clean Si(001)-2x1, reaction SiH2Cl2(g) → SiHCl2* + H* (dissociative adsorption) at facing atoms of two dimer rows (bare Si and bare Si), 2.36 nm² cell | transition-state theory on r2SCAN+rVV10 (remark: this method missed its lab check on barriers; a state with two lone dangling bonds may have a lower, spin-polarized form) | log10 of the rate constant in s⁻¹ from the adsorbed state at 800 °C 11.7 | log10 of the rate constant in s⁻¹ from the adsorbed state at 1000 °C 11.8
Re at the coincidence interface of Mo(110) with bcc Ta(110), one solute atom per 0.63 nm², matched at 9:8 surface cells, rotated by 19.5°, Ta strained by 1.1% and 1.1% | PBEsol (remark: the same calculation in r2SCAN missed its lab check; an idealized interface, with no sites tried inside the Ta; an atom of the conductor has entered the other material) | ΔW_sep per solute atom (Rice-Wang), solute on the Ta fracture surface, negative for embrittlement 0.40 eV
4H-SiC(0001), with one OH on each top Si atom, aniline adsorbed, 0.98 nm² cell | transition-state theory on r2SCAN+rVV10 (remark: not checked against measurements; on the hexagonally stacked one of this polytype's two terraces) | activation energy for molecular desorption from the Arrhenius equation at 250 °C 0.54 eV | log10 of the frequency factor for molecular desorption in s⁻¹ at 250 °C 17.0 | log10(k_des/s⁻¹) for molecular desorption at 150 °C 10.6 | log10(k_des/s⁻¹) for molecular desorption at 250 °C 11.9 | log10(k_des/s⁻¹) for molecular desorption at 350 °C 12.7
α-quartz silica (P3₂21, trigonal), Hf_Si-Hᵢ complex, net spin 1 μB at charge 0 and 0 μB at charge -1, in a metastable form at charge 0 | r2SCAN (remark: one charge is never the lowest (negative U)) | offset ΔQ of the potential energy curve minima for charge states 0 and -1 4.58 amu^½ Å | maximum displacement of any atom between the q = 0 and q = -1 geometries 1.02 angstrom
ferroelectric orthorhombic hafnia, Ti_Hf-v_O complex, in its lowest form at each charge | r2SCAN (remark: not checked against measurements) | relaxation volume in charge state +2 with the Fermi level at the valence band maximum -4.4 Å3 | relaxation volume in charge state +2 with the Fermi level at the conduction band minimum -0.8 Å3 | dE_f/dε_∥ ((001) biaxial strain, tension positive, charge state +2, EF = E_VBM) 9 meV/% | ∂E_form/∂ε for [100] uniaxial loading with free lateral relaxation, tensile strain positive, charge +2, Fermi energy at the VBM -14 meV/%
MoF6 adsorbed on bare rutile TiO2(110), coverage 0.87 per nm², intact | r2SCAN+rVV10 (remark: the gap nearly closes, so it's sensitive to the cell and method; at best metastable, as a reacted form is lower in r2SCAN+rVV10) | deformation energy of the substrate 0.06 eV | molecular deformation energy on adsorption 0.07 eV | adsorbate-surface interaction energy E_int at the adsorbed geometry -0.97 eV | nonlocal dispersion component of E_ads -0.37 eV
RhAl (Pm-3m), W on Al's site | RPBE + defect scattering theory (remark: not checked against measurements) | dilute-limit defect resistivity per at.% 33.8 μΩ cm per at.%
heavily doped GaAs (F-43m) with 3.12% substitution of As by Se ([Se] = 6.9×10²⁰ cm⁻³), periodic array of neutral dopants, at the undoped r2SCAN lattice, no spin-orbit coupling | HSE06 on r2SCAN geometries (remark: not checked against measurements) | v_doped/v_undoped (band velocity at the Fermi surface, supercell folding corrected) 0.97 | Fermi-surface spectral weight of the unfolded band 85 % | site-projected band weight on Se (Fermi surface) 4.1 % | pre-doping band weight on the replaced atom at EF 1.3 %
amorphous In-Ga-Zn oxide (In:Ga:Zn = 4:2:3), O atom (bonded to 1 In, 1 Ga and 1 Zn; 3.57 Å from the defect) at interstitial H (charge +1; as a hydroxyl; nearest metals Ga at 2.4 Å, In at 2.7 Å, Ga at 2.8 Å, In at 2.8 Å and In at 2.8 Å) | LAK on r2SCAN geometries (remark: such values missed their lab check; a learned potential made the glass) | ¹⁷O quadrupolar coupling constant C_Q 5.25 MHz
PtAl2 (Fm-3m), interstitial O | LAK + defect scattering theory (remark: not checked against measurements) | dilute-limit defect resistivity per at.% 9.59 μΩ cm per at.%
zinc-blende indium arsenide (F4̄3m, cubic), Zr_In defect, charge +1, no free-carrier scattering, 1e20 defects/cm³ | r2SCAN + T-matrix and Boltzmann transport (remark: this method missed its lab check on dopants that give free carriers; the host's gap nearly or wholly closes in this functional) | mode-averaged phonon scattering rate at 0.5 THz due solely to defect-induced mass disorder 0.0027 ns⁻¹ | mode-averaged phonon scattering rate at 1 THz due solely to defect-induced mass disorder 0.074 ns⁻¹ | mode-averaged phonon scattering rate at 1.5 THz due solely to defect-induced mass disorder 1.4 ns⁻¹ | mode-averaged phonon scattering rate at 2 THz due solely to defect-induced mass disorder 2.7 ns⁻¹
short-circuited Ru(0001)/ZrO₂(001)/Ru(0001) capacitor with a polar Pca2_1 film, 8 cation planes thick, hcp Ru strained to fit the film, abrupt single-domain model, polarization counted from cubic fluorite | RPBE on r2SCAN+rVV10 geometries (remark: the same calculation in HSE06 missed its lab check; the electrode is strained by up to 5.5%) | electron injection barrier at the electrode from which the polarization points away 1.76 eV | φBn at the interface where P points from the film into the electrode 1.94 eV | hole Schottky barrier height with polarization pointing away from the interface 2.19 eV | φBp at the interface where P points from the film into the electrode 2.01 eV
reaction CH3OH* → CH3* + OH* on Rh(111) precovered with 1.9 acac per nm², 1.57 nm² cell, acac: acetylacetonate | optB88-vdW//rev-vdW-DF2 (remark: not checked against measurements) | energy change of the surface reaction, each species adsorbed on its own -0.02 eV
bare (101̄0) surface of wurtzite ZnO, reaction Hf(NEtMe)4 → Hf(NEtMe)3* + NEtMe* (dissociative adsorption), 1.34 nm² cell | r2SCAN+rVV10 (remark: crowded by its periodic images; other bonds change too; the saddle covers only a later part of the step) | zero-point correction to Ea from the adsorbed state -0.05 eV | ZPE contribution to the saddle-point energy relative to the separated reactants -0.03 eV
In2O3 (Ia-3) with H on 4.17% of the O sites (1.9×10²¹ cm⁻³), periodic array of neutral dopants, at the undoped r2SCAN lattice, no spin-orbit coupling | r2SCAN (remark: the same calculation in HSE06 missed its lab check) | Burstein–Moss shift of the undoped host at the same electron concentration in the rigid-band approximation 1.716 eV | optical effective mass for the same electron doping modeled by a rigid Fermi-level shift in the undoped host 0.463 m0 | unscreened Drude plasma frequency of the pure host with equivalent rigid-band electron doping 2.38 eV
CH₂CC adsorbed on the W (110) facet | rev-vdW-DF2 (remark: this method missed its lab check) | E_form using CH₄ gas and H₂ gas as references 1.98 eV
alpha-germanium, Re_Ge defect, charge -1, no free-carrier scattering | r2SCAN + T-matrix and Boltzmann transport (remark: this method missed its lab check on dopants that give free carriers) | defect concentration for a 10% reduction in lattice thermal conductivity at 300 K 1.3e+19 cm^-3 | defect concentration for a 50% reduction in lattice thermal conductivity at 300 K 2.4e+20 cm^-3
surface reaction SiBrI₂(ads) → SiI₂(ads) + Br(ads) on C49-TiSi₂(021) with Si termination (lattice parameters a < c < b) | r2SCAN+rVV10//rev-vdW-DF2 (remark: the same calculation in rev-vdW-DF2 missed its lab check; the surface itself rearranges; an adsorbate has partly split; the barrier may be far too high, as the path may not begin at the reactant's lowest pose; an earlier saddle may be higher) | activation barrier relative to the adsorbed reactant 0.53 eV
elementary step CCHCHC* → 2CHC* on TiN(100) (N/Ti-terminated) | r2SCAN+rVV10//rev-vdW-DF2 (remark: not checked against measurements) | energy change of the surface reaction, each species adsorbed on its own 0.97 eV
bare GaAs (110) substrate, surface As atom (bonded to 3 Ga, and to Hf of the adsorbate; 0.3 Å below the adsorbate-free surface's top heavy atom; one of 2 alike) beside the adsorbed product of the step Hf(NMe2)4 → Hf(NMe2)3* + NMe2*, coverage 0.74 per nm² | HSE06 ΔSCF on r2SCAN+rVV10 geometries (remark: its lab check passed, but had no case like this; its calibration, in a metal, may not carry over; the product may have lower forms) | EB(As 3d5/2) (adsorbate-free surface E_vac = 0, calibrated to one experimental line) 45.73 eV
Ru(0001) (clean surface), C atom (bonded to 3 H and C) of intact adsorbed acetylacetone (enol), coverage 0.99 per nm² | PBEsol ΔSCF on r2SCAN+rVV10 geometries (remark: not checked against measurements) | core-level C 1s binding-energy shift (relative to C bonded to 3 H and C in gaseous Hacac, 1.49 Å from its heavy neighbour, after adding the adsorbate-free surface's work function) -1.29 eV
(Zn, Si)-codoped w-AlN with Zn on 8.33% and Si on 8.33% of cation sites, (0001) film at -2% biaxial strain, one quasi-random Al40Zn4Si4N48 cell | PBEsol (remark: the same calculation in r2SCAN+rVV10 missed its lab check) | electronic dielectric constant in the basal plane 4.65 | out-of-plane optical dielectric constant (parallel to c) 4.97
CCHCHC(C)CHC* → CCHCHCCHC* + C* on Ir(111) | optB88-vdW//rev-vdW-DF2 (remark: the same calculation in rev-vdW-DF2 missed its lab check; the saddle is mainly another motion than the bond's breaking) | activation barrier relative to the adsorbed reactant 1.51 eV
perovskite LaAlO3, (111) film at -2% biaxial strain, space group C2/m, pseudocubic axes a ≤ b ≤ c, single domain at 0 K and fixed strain | LDA (remark: not checked against measurements) | out-of-plane differential permittivity averaged over fields from −1 to +1 MV/cm 24.2 | field-induced polarization perpendicular to the film at 1 MV/cm 2.05 μC cm⁻² | out-of-plane energy storage density at 1 MV/cm 1.03 J/cm³
isolated neutral C–Ga atom pair, lowest electronic state found, relative to the separate atoms | scalar-relativistic r2SCAN (remark: not checked against measurements) | V(r = 0.125 Å) 8949.0 eV | V(r = 0.15 Å) 6460.7 eV | V(r = 0.2 Å) 3660.7 eV | V(r = 0.25 Å) 2270.6 eV | V(r = 0.3 Å) 1517.3 eV | V(r = 0.35 Å) 1067.4 eV
zirconium dioxide (ZrO₂) (P4₂/nmc, tetragonal), Ag_Zr defect | r2SCAN | Bader charge on Ag for defect charge state q = +1 1.55 e | Bader charge on Ag for defect charge state q = 0 1.40 e | Bader charge on Ag for defect charge state q = -2 1.05 e | Bader charge on Ag for defect charge state q = -3 0.68 e
NH₂/NH-terminated a-Si₃N₄ after NH₂ → Br exchange at 1.7 sites/nm² (rearranged structure), reaction NH2(surface) + HBr(g) → Br(surface) + NH3(g), 1.16 nm² cell | rev-vdW-DF2//r2SCAN+rVV10 (remark: not checked against measurements; its edge-sharing tetrahedra may be unusually reactive; one patch of a glass that a learned potential made) | mean reaction energy between zero coverage and this coverage -0.43 eV | interval-averaged reaction energy (coverage from 0.9/nm² to the current coverage) -0.38 eV
CH₂CHCCH adsorbed on the Cu (111) facet | rev-vdW-DF2 | ΔZPE of adsorption 0.02 eV | Bader net charge Q_ads -0.64 e | ΔWF on adsorption, 0.9 nm² per adsorbate -0.59 eV | largest harmonic frequency of the adsorbed species 3125 cm^-1
LuSi (Cmcm), Lu on Si's site | PBEsol + dilute-defect thermodynamics (remark: not checked against measurements) | effective formation energy at 300 °C in the stoichiometric crystal 4.56 eV | E_f^eff (300 °C, 0.2 at.% excess Lu) 0.01 eV | E_f^eff (300 °C, 0.2 at.% excess Si) 7.10 eV
amorphous InGaZnO4 of low density (5.53 g/cm³), Zn atom (bonded to 4 O; 2.96 Å from the defect) at an O vacancy holding one H (charge +1; as H on metal; the missing O was bonded to 1 In and 2 Ga; nearest metals Ga at 1.7 Å, In at 2.2 Å, Ga at 2.5 Å, Zn at 3.0 Å and Ga at 3.5 Å) | LAK on r2SCAN geometries (remark: such values missed their lab check; a learned potential made the glass) | ⁶⁷Zn NQCC (C_Q) -14.6 MHz
Al₂SiO₅ in non-crystalline form, reaction Si-O + H2O → Si-OH + H-O of one molecule with one Si-O bond, at one 1.61 Å bond picked for a low product, with the attacked Si bonded to 4 O, and the leaving O to 1 Si and 1 Al at an angle of 113° to the bond | rev-vdW-DF2 on r2SCAN+rVV10 geometries (remark: not checked against measurements; a learned potential made the glass; other bonds change too; the search is unsure in glasses with a metal) | reactant complex energy with respect to the isolated molecule and the empty glass -1.60 eV
gas-phase reaction [IrCl(PF3)2]2 → 2 IrCl(PF3)2 | a collision-limit estimate on ωB97M-V//PBE0-D3(BJ) (remark: not checked against measurements) | upper bound on log10(k∞/s⁻¹) at 200 °C -5.0 | upper bound on log10(k∞/s⁻¹) at 300 °C -0.6 | upper bound on log10(k∞/s⁻¹) at 400 °C 2.4